Computed values

ωB97X-D3(BJ) run on the product complex of the gas-phase reaction MoH2Cp2 + SiH(NH2)3 → MoH3Cp + Si(NH2)3(cyclo[CHCHCHCHCH]), singlet; second reactant: a molecular model of a hydride on nitride; surface modeled: silicon nitride finished: distance between the Mo and C atoms whose bond is broken in the reaction = 2.23 Å, Mo-C MBO (bond broken on reaction) = 2.52, distance between the Si and H atoms whose bond is broken in the reaction = 2.64 Å, Si-H MBO (bond broken on reaction) = 0.00, r(Mo–H) for the bond made in the reaction = 1.66 Å, Mayer bond order of the Mo–H bond formed in the reaction = 0.84